Relaxed structures from a DFT study of these cases:
- the Ru-Ru pair (Ru on Mo's site) in Mo (Im-3m); 108-site supercell
- Ru on Mo's site in Mo (Im-3m); 108-site supercell

They can include metastable forms, forms that only their symmetry keeps from distorting, and reference structures, such as a clean host or a free molecule. Many lattices were held, and may come from another functional. Learned potentials proposed many of the starting structures, and made any amorphous part.

A supercell with Ru in place of Mo and Ru in place of Mo (106 Mo and 2 Ru atoms), relaxed in r2SCAN:
108
Lattice="0 -9.4647 -9.4647 9.4647 -9.4647 0 -9.4647 -9.4647 0" pbc="T T T"
Mo 1.549 -23.664 -7.885
Mo -4.738 -20.501 -7.862
Mo -1.568 -20.548 -7.878
Mo 1.572 -20.511 -7.886
Mo 4.734 -20.509 -7.886
Mo -4.732 -17.355 -7.886
Mo -1.578 -17.366 -7.888
Mo 1.578 -17.353 -7.886
Mo -7.892 -17.348 -7.886
Mo 4.737 -17.347 -7.886
Mo 7.889 -17.323 -7.885
Mo -4.742 -14.197 -7.888
Mo -1.578 -14.197 -7.888
Mo 1.592 -14.196 -7.888
Mo 4.774 -14.207 -7.878
Mo -1.578 -11.033 -7.888
Mo 1.581 -11.043 -7.886
Ru -1.524 -23.715 -7.834
Mo -3.165 -22.075 -6.351
Mo 0.006 -22.059 -6.304
Mo 3.152 -22.083 -6.31
Mo -3.156 -18.934 -6.314
Mo 0 -18.924 -6.31
Mo 3.153 -18.928 -6.314
Mo 6.309 -18.926 -6.31
Mo -6.314 -15.774 -6.31
Mo -3.156 -15.773 -6.311
Mo -0.003 -15.771 -6.313
Mo 3.149 -15.774 -6.31
Mo 6.285 -15.781 -6.304
Mo -3.155 -12.62 -6.3
Mo -0.002 -12.618 -6.311
Mo 3.16 -12.619 -6.314
Mo 0 -9.46 -6.31
Mo 3.152 -9.461 -6.31
Mo 0.006 -6.316 -6.303
Mo 7.889 -14.199 -4.761
Mo -1.577 -20.511 -4.737
Mo 1.581 -20.507 -4.729
Mo -4.728 -17.354 -4.731
Mo -1.576 -17.353 -4.732
Mo 1.58 -17.354 -4.73
Mo 4.732 -17.355 -4.729
Mo -7.892 -14.199 -4.737
Mo -4.732 -14.198 -4.729
Mo -1.578 -14.196 -4.718
Mo 1.578 -14.199 -4.732
Mo 4.737 -14.198 -4.737
Mo -4.732 -11.042 -4.728
Mo -1.577 -11.043 -4.729
Mo 1.579 -11.046 -4.731
Mo 4.732 -11.042 -4.727
Mo -1.576 -7.883 -4.737
Mo 1.587 -7.897 -4.723
Mo -0.001 -22.083 -3.158
Mo -0.004 -18.928 -3.157
Mo 3.145 -18.92 -3.165
Mo 0 -15.774 -3.16
Mo 3.153 -15.77 -3.157
Mo 6.309 -15.774 -3.158
Mo -6.306 -12.618 -3.151
Mo 3.154 -12.618 -3.156
Mo 6.311 -12.62 -3.169
Mo -3.157 -9.469 -3.151
Mo 0 -9.461 -3.158
Mo 3.153 -9.462 -3.157
Mo 6.308 -9.464 -3.156
Mo 0 -6.309 -3.159
Mo 3.152 -6.31 -3.158
Mo -3.156 -15.77 -3.15
Mo -3.157 -12.618 -3.126
Mo -0.005 -12.619 -3.15
Mo 1.581 -17.355 -1.578
Mo -1.577 -17.347 -1.573
Mo -4.738 -14.222 -1.583
Mo 1.572 -14.198 -1.573
Mo 4.734 -14.198 -1.576
Mo -7.883 -11.042 -1.577
Mo -4.739 -11.036 -1.584
Mo -1.553 -11.036 -1.583
Mo 1.583 -11.042 -1.577
Mo 4.735 -11.045 -1.574
Mo 7.888 -11.044 -1.576
Mo -4.732 -7.892 -1.577
Mo -1.577 -7.89 -1.577
Mo 1.579 -7.889 -1.573
Mo 4.732 -7.893 -1.577
Mo -1.578 -4.732 -1.587
Mo 1.581 -4.733 -1.577
Mo -1.568 -14.207 -1.536
Ru -3.209 -12.566 -0.054
Mo -0.001 -18.926 -0.001
Mo 0.006 -15.781 -0.025
Mo 3.152 -15.774 -0.001
Mo -3.165 -15.733 -0.01
Mo -6.281 -12.618 -0.002
Mo -0.041 -12.61 -0.01
Mo 3.141 -12.62 0.001
Mo -6.306 -9.469 -0.002
Mo -3.157 -9.493 -0.002
Mo -0.005 -9.47 -0.001
Mo 3.154 -9.464 -0.001
Mo 6.311 -9.451 0.001
Mo -3.155 -6.319 0
Mo -0.002 -6.308 -0.001
Mo 3.16 -6.305 -0.001
Mo -3.155 -3.155 0
Mo 0.009 -3.155 0

A supercell with Ru in place of Mo and Ru in place of Mo (106 Mo and 2 Ru atoms), relaxed in r2SCAN:
108
Lattice="0 -9.4647 -9.4647 9.4647 -9.4647 0 -9.4647 -9.4647 0" pbc="T T T"
Ru -1.577 -23.662 -7.992
Mo 1.543 -23.662 -7.895
Mo -4.735 -20.505 -7.883
Mo -1.577 -20.541 -7.895
Mo 1.58 -20.505 -7.883
Mo 4.733 -20.507 -7.886
Mo -7.885 -17.354 -7.883
Mo -4.732 -17.351 -7.886
Mo -1.577 -17.361 -7.886
Mo 1.577 -17.351 -7.886
Mo 4.73 -17.354 -7.883
Mo 7.887 -17.318 -7.895
Mo -4.742 -14.197 -7.886
Mo -1.577 -14.197 -7.875
Mo 1.587 -14.197 -7.886
Mo 4.767 -14.197 -7.895
Mo -1.577 -11.033 -7.886
Mo 1.577 -11.043 -7.886
Mo 0.006 -22.079 -6.305
Mo -6.31 -18.929 -6.312
Mo -3.153 -18.93 -6.31
Mo -0.002 -18.93 -6.31
Mo 3.155 -18.929 -6.312
Mo -6.311 -15.772 -6.31
Mo -3.154 -15.773 -6.308
Mo -0.001 -15.773 -6.308
Mo 3.156 -15.772 -6.31
Mo 6.304 -15.78 -6.305
Mo -6.311 -12.622 -6.31
Mo -3.154 -12.621 -6.308
Mo -0.001 -12.621 -6.308
Mo 3.156 -12.622 -6.31
Mo 6.304 -12.614 -6.305
Mo -3.153 -9.464 -6.31
Mo -0.002 -9.464 -6.31
Mo 0.006 -6.315 -6.305
Mo 7.887 -14.197 -4.784
Mo -1.577 -20.51 -4.738
Mo 1.579 -20.505 -4.732
Mo -4.734 -17.354 -4.733
Mo 1.579 -17.354 -4.733
Mo 4.731 -17.354 -4.732
Mo -1.577 -17.349 -4.726
Mo -7.89 -14.197 -4.738
Mo -4.729 -14.197 -4.726
Mo -1.577 -14.197 -4.681
Mo 1.574 -14.197 -4.726
Mo 4.736 -14.197 -4.738
Mo -4.734 -11.041 -4.733
Mo -1.577 -11.045 -4.726
Mo 1.579 -11.041 -4.733
Mo 4.731 -11.041 -4.732
Mo -1.577 -7.884 -4.738
Mo 1.579 -7.889 -4.732
Mo -3.153 -18.928 -3.155
Mo -0.002 -18.928 -3.155
Mo -6.309 -15.772 -3.155
Mo -3.161 -15.78 -3.159
Mo 0.006 -15.78 -3.159
Mo 3.154 -15.772 -3.155
Mo 6.311 -15.773 -3.157
Mo -6.309 -12.622 -3.155
Mo -3.161 -12.614 -3.159
Mo 0.006 -12.614 -3.159
Mo 3.154 -12.622 -3.155
Mo 6.311 -12.621 -3.157
Mo 9.463 -12.621 -3.157
Mo -6.31 -9.465 -3.153
Mo -3.153 -9.466 -3.155
Mo -0.002 -9.466 -3.155
Mo 3.155 -9.465 -3.153
Mo -0.001 -6.309 -3.157
Mo 1.58 -17.354 -1.581
Mo -1.577 -17.318 -1.57
Mo -4.698 -14.197 -1.57
Mo 1.543 -14.197 -1.57
Mo 4.723 -14.197 -1.579
Mo -1.577 -11.077 -1.57
Mo -7.888 -11.043 -1.578
Mo -4.735 -11.04 -1.581
Mo 1.58 -11.04 -1.581
Mo 4.733 -11.043 -1.578
Mo 7.887 -11.033 -1.579
Mo -4.732 -7.887 -1.578
Mo -1.577 -7.897 -1.579
Mo 1.577 -7.887 -1.578
Mo 4.73 -7.889 -1.581
Mo -1.577 -4.732 -1.59
Mo 1.587 -4.732 -1.579
Ru -1.577 -14.197 -1.473
Mo 0.027 -15.802 0
Mo -3.182 -12.592 0
Mo 0.027 -12.592 0
Mo 3.156 -12.619 0
Mo -6.31 -9.465 0
Mo -3.156 -9.463 0
Mo 0.001 -9.463 0
Mo 3.155 -9.465 0
Mo 6.309 -9.466 0
Mo -6.309 -6.311 0
Mo -3.152 -6.307 0
Mo -0.003 -6.307 0
Mo 3.154 -6.311 0
Mo 6.282 -6.337 0
Mo -3.152 -3.158 0
Mo -0.003 -3.158 0
Mo 3.154 -3.154 0
Mo 0.001 -0.001 0

A supercell with Ru in place of Mo and Ru in place of Mo (106 Mo and 2 Ru atoms), relaxed in r2SCAN:
108
Lattice="0 -9.4647 -9.4647 9.4647 -9.4647 0 -9.4647 -9.4647 0" pbc="T T T"
Mo 3.155 -22.084 -9.463
Mo -0.001 -18.931 -9.464
Mo 3.155 -18.93 -9.462
Mo 6.309 -18.929 -9.463
Mo -3.154 -15.775 -9.463
Mo 0 -15.774 -9.462
Mo 3.156 -15.773 -9.464
Mo -3.155 -12.62 -9.463
Mo 0 -12.62 -9.463
Ru -1.585 -23.654 -7.887
Mo 1.545 -23.661 -7.887
Ru -4.725 -20.514 -7.887
Mo -1.61 -20.539 -7.887
Mo 1.563 -20.511 -7.887
Mo 4.732 -20.507 -7.887
Mo -7.887 -17.352 -7.887
Mo -4.732 -17.385 -7.887
Mo -1.581 -17.366 -7.887
Mo 1.577 -17.352 -7.887
Mo 4.736 -17.338 -7.887
Mo 7.887 -17.319 -7.887
Mo -4.743 -14.208 -7.887
Mo -1.578 -14.197 -7.887
Mo 1.592 -14.193 -7.887
Mo 4.765 -14.164 -7.887
Mo -1.566 -11.031 -7.887
Mo 1.61 -11.043 -7.887
Mo 0.008 -22.075 -6.301
Mo 3.155 -22.084 -6.311
Mo -3.146 -18.921 -6.301
Mo -0.001 -18.931 -6.311
Mo 3.155 -18.93 -6.312
Mo 6.309 -18.929 -6.311
Mo -6.31 -15.775 -6.31
Mo -3.154 -15.775 -6.311
Mo 0 -15.774 -6.312
Mo 3.156 -15.773 -6.311
Mo 6.3 -15.783 -6.301
Mo -3.155 -12.62 -6.311
Mo 0 -12.62 -6.311
Mo 3.147 -12.629 -6.301
Mo 6.31 -12.62 -6.282
Mo 0.001 -9.464 -6.31
Mo 3.145 -9.455 -6.303
Mo 0.01 -6.32 -6.303
Mo 7.889 -14.199 -4.762
Mo 4.731 -11.04 -4.762
Mo -1.581 -20.511 -4.74
Mo 1.579 -20.505 -4.73
Mo -4.733 -17.356 -4.736
Mo 1.577 -17.352 -4.731
Mo 4.73 -17.354 -4.73
Mo -1.575 -17.35 -4.73
Mo -7.892 -14.198 -4.736
Mo -4.733 -14.197 -4.731
Mo -1.577 -14.198 -4.721
Mo 1.575 -14.199 -4.73
Mo 4.736 -14.193 -4.74
Mo -4.733 -11.042 -4.721
Mo -1.577 -11.042 -4.731
Mo 1.582 -11.042 -4.736
Mo -1.577 -7.883 -4.736
Mo 1.577 -7.887 -4.728
Mo 0 -22.083 -3.156
Mo -3.153 -18.93 -3.156
Mo -0.001 -18.931 -3.155
Mo -6.308 -15.773 -3.155
Mo -3.156 -15.774 -3.154
Mo 0 -15.774 -3.154
Mo 3.156 -15.773 -3.155
Mo 6.308 -15.774 -3.156
Mo -6.31 -12.621 -3.154
Mo -3.155 -12.62 -3.156
Mo 0 -12.618 -3.154
Mo 3.155 -12.621 -3.156
Mo 6.31 -12.62 -3.154
Mo -6.309 -9.465 -3.154
Mo -3.153 -9.465 -3.154
Mo -0.001 -9.466 -3.155
Mo 3.155 -9.465 -3.156
Mo 0 -6.309 -3.156
Mo 1.577 -17.352 -1.581
Mo -1.577 -17.348 -1.574
Mo -4.728 -14.193 -1.57
Mo 1.573 -14.198 -1.574
Mo 4.732 -14.197 -1.578
Mo -7.883 -11.042 -1.574
Mo -1.581 -11.046 -1.57
Mo 1.579 -11.04 -1.58
Mo 4.732 -11.042 -1.588
Mo 7.887 -11.042 -1.578
Mo -4.733 -7.892 -1.574
Mo -1.575 -7.885 -1.58
Mo 1.577 -7.887 -1.579
Mo 4.73 -7.889 -1.58
Mo -1.577 -4.733 -1.588
Mo 1.575 -4.735 -1.58
Mo -1.576 -14.199 -1.547
Mo -4.734 -11.04 -1.547
Mo 0.01 -15.784 -0.007
Mo -3.155 -12.62 -0.028
Mo 0.008 -12.61 -0.009
Mo -6.32 -9.455 -0.007
Mo -3.146 -9.456 -0.009
Mo -6.31 -6.31 0.001
Mo 6.3 -6.318 -0.009
Mo 3.147 -3.164 -0.009
Mo 0.001 0.001 0.001
